Computed values

## clean TiN (100) facet, reaction AlHMe2 → C2H6Al* + H* (by C-H scission, on the surface's metal atoms; AlHMe2 = hydridodimethylaluminium) at a full inhibitor layer of aniline (bound by aniline → C6H6N* + ½ H2; 4.5 per nm²), less one molecule per cell,, 1.78 nm² cell
r²SCAN+rVV10 results
remark: not checked against measurements
E_TS relative to the separated reactants: 0.44 eV
transition-state energy relative to the adsorbed state: 2.35 eV
ΔE_TS, inhibited minus uninhibited surface, each at its best site: 1.17 eV
reaction energy from the separated reactants to the adsorbed products: -0.77 eV

## Ru(0001) (clean surface), reaction Ru(acac)2(CO)2 → Ru(acac)2(CO)* + CO* (Ru(acac)2(CO)2 = bis(acetylacetonato)dicarbonylruthenium) at a full inhibitor layer of acetic acid (bound by AcOH → C2H3O2* + ½ H2; 7.6 per nm²), less one molecule per cell,, 1.57 nm² cell
optB88-vdW//r²SCAN+rVV10 results
remark: not checked against measurements; a higher saddle may lie on the way; from a constrained structure, not a true saddle; the inhibitors move aside, over an unknown barrier; the top may be a constrained point on the way into the layer
E_TS relative to the separated reactants: 1.25 eV
ΔE_TS, inhibited minus uninhibited surface, each at its best site: 4.12 eV